DFT results

We ran rigid-ion Morse (force field) on the (001) surface of karrooite (MgTi2O5) (Cmcm) (10.0 Å film) and found that its surface energy γ is 1.41 J/m².

When the (100) surface of WMoN2 (Imm2) (8.6 Å film) is calculated with PBEsol (remark: doubtful: it includes the strain energy of another functional's geometry), the surface energy γ is 2.34 J/m².